Calculated properties

compound & space group & system & functional & remark & result \\
\hline
α-Al2O3 & R-3c & Cl on O's site, in the growth that favours it most, with chemical potentials relative to the elements of -2.38 eV for Cl and -5.51 eV for O & r2SCAN with HSE06 band edges & not converged with the cell's size; not checked against measurements & E_f(q = +1, E_F = E_VBM) -0.95 eV; E_f(q = -1, E_F = E_VBM) 14.98 eV; formation energy with the Fermi level at midgap 3.11 eV \\
gallium nitride GaN & - & Ca incorporated on the Ga sublattice (Ca_{Ga}), in the growth that favours it most, with chemical potentials relative to the elements of -1.25 eV for Ca and -0.27 eV for Ga & r2SCAN with HSE06 band edges & not converged with the cell's size; not checked against measurements & E_f(q = -1, E_F = E_VBM) 3.84 eV; formation energy with the Fermi level at midgap 2.23 eV \\
wurtzite CdS & - & Ge incorporated on the S sublattice (Ge_{S}), in the growth that favours it most, with chemical potentials relative to the elements of 0 eV for Ge and -1.57 eV for S & r2SCAN+rVV10 with HSE06 band edges & not checked against measurements & E_f(q = +3, E_F = E_VBM) 0.17 eV; E_f(q = +2, E_F = E_VBM) 0.57 eV; E_f(q = +1, E_F = E_VBM) 1.49 eV; E_f(q = 0, E_F = E_VBM) 2.54 eV; E_f(q = -1, E_F = E_VBM) 4.17 eV; E_f(q = -2, E_F = E_VBM) 6.49 eV \\
rhombohedral Sb2Te3 & R-3m, #166 & Mg interstitial defect (Mg_{i}), in the growth that favours it most, with chemical potentials relative to the elements of -1.83 eV for Mg & r2SCAN+rVV10 with HSE06 band edges & an unsure finite-size correction; a lower state may be missing; not checked against measurements & E_f(q = +2, E_F = E_VBM) 0.80 eV; formation energy with the Fermi level at midgap 1.24 eV \\
HfZrO4 & P-1 & P on Hf's site, an ordered alloy, in the growth that favours it most, with chemical potentials relative to the elements of 0 eV for P and -4.33 eV for Hf & r2SCAN with HSE06 band edges & not checked against measurements & E_f(q = +1, E_F = E_VBM) -0.39 eV; E_f(q = 0, E_F = E_VBM) 3.19 eV; E_f(q = -1, E_F = E_VBM) 5.94 eV; formation energy with the Fermi level at midgap 2.30 eV \\
4H-SiC & P6_3mc, #186 & Zr incorporated on the C sublattice (Zr_{C}), on the 2a site with 4 Si neighbours at a mean 1.89 Å, in the growth that favours it most, with chemical potentials relative to the elements of -1.96 eV for Zr and -0.58 eV for C & r2SCAN with HSE06 band edges & not converged with the cell's size; the defect may not keep this charge in a larger cell; an unsure finite-size correction; not checked against measurements & E_f(q = +5, E_F = E_VBM) 6.13 eV \\
tetragonal BaTiO3 & - & F interstitial defect (F_{i}), in the growth that favours it most, with chemical potentials relative to the elements of -3.38 eV for F & r2SCAN with HSE06 band edges & the perfect host is probably unstable at 0 K; a lower state may be missing; the guest may have taken a host atom's site; not checked against measurements & E_f(q = +2, E_F = E_VBM) 0.38 eV \\
ZnTe & F-43m & interstitial Si, in the growth that favours it most, with chemical potentials relative to the elements of 0 eV for Si & r2SCAN+rVV10 with HSE06 band edges & a lower state may be missing; an unsure finite-size correction; not checked against measurements & E_f(q = +4, E_F = E_VBM) 2.20 eV; E_f(q = +3, E_F = E_VBM) 2.35 eV \\
anatase (TiO2) & - & Na incorporated on the Ti sublattice (Na_{Ti}), in the growth that favours it most, with chemical potentials relative to the elements of -2.66 eV for Na and -7.8 eV for Ti & r2SCAN with HSE06 band edges & not checked against measurements & E_f(q = +3, E_F = E_VBM) 2.66 eV; E_f(q = +2, E_F = E_VBM) 3.43 eV; E_f(q = +1, E_F = E_VBM) 4.38 eV; E_f(q = 0, E_F = E_VBM) 5.44 eV; E_f(q = -3, E_F = E_VBM) 9.05 eV; formation energy with the Fermi level at midgap 3.60 eV \\
zinc indium gallium oxide ZnInGaO4 & R3m, #160 & Fe interstitial defect (Fe_{i}), in the growth that favours it most, with chemical potentials relative to the elements of 0 eV for Fe & r2SCAN with HSE06 band edges & a lower state may be missing; an unsure finite-size correction; not checked against measurements & E_f(q = +4, E_F = E_VBM) -4.83 eV \\
h-BN & - & C interstitial defect (C_{i}), with the pure elements as reservoirs & HSE06 & a lower state may be missing; not checked against measurements & E_f(q = -2, E_F = E_VBM) 13.39 eV \\
B3 AlAs & - & bismuth on the aluminum site, under the most favourable growth conditions for the dopant, Δμ_Bi = -0.05 eV and Δμ_Al = -1.25 eV relative to the elemental phases & r2SCAN with HSE06 band edges & not checked against measurements & E_f(q = +2, E_F = E_VBM) 0.02 eV; E_f(q = +1, E_F = E_VBM) 0.49 eV; E_f(q = 0, E_F = E_VBM) 1.56 eV; E_f(q = -1, E_F = E_VBM) 3.97 eV; E_f(q = -2, E_F = E_VBM) 6.59 eV; formation energy with the Fermi level at midgap 1.53 eV \\